Computed values

AlGa<sub>7</sub>P<sub>8</sub> (space group P-4m2), -1.2% biaxial strain in the (001) plane; DFT-PBEsol; harmonic mean of the directional hole effective masses 0.227 m_0; strain-induced change in total energy 2.583 meV per atom; mean in-plane normal stress in the tension-positive convention -1.740 GPa
Nb<sub>2</sub>LaKO<sub>6</sub> (space group P4/mmm); DFT-PBEsol; near-Fermi-level density of states (DOS, window half-width ≈ 0.2 eV) 0.278 states/eV per atom
AlGa<sub>3</sub>N<sub>4</sub> (space group Amm2), +1% uniaxial strain along [010]; DFT-PBEsol; atomic volume 11.2 Å³ per atom
CaZnAsI (space group Pmm2); DFT-PBEsol (remark: doubtful: it includes the strain energy of another functional's geometry); ΔE<sub>f</sub> -0.71 eV atom⁻¹